Computed values

amorphous InGaZnO4 with a low mass density of 4.75 g cm⁻³, Zn atom (bonded to 4 O; 2.87 Å from the defect) at an O vacancy holding two H (charge +2; as one H on metal and a hydroxyl; the missing O was bonded to 1 In and 3 Zn; nearest metals Zn at 1.9 Å, In at 1.9 Å, Zn at 2.0 Å, Zn at 3.1 Å and Zn at 3.2 Å); HSE06 on r2SCAN geometries (remark: such values missed their lab check; a learned potential made the glass); quadrupole coupling C_Q of ⁶⁷Zn -7.2 MHz